DFT results

formula & symmetry & theory & computed energy band gap [eV] \\
\hline
rhombohedral BrHISc & No. 160 & HSE06+D3(BJ) & 3.1 \\
rhombohedral magnesium zinc telluride (MgZnTe$_{2}$) & No. 160 & DD-r2SCANH & 2.6 \\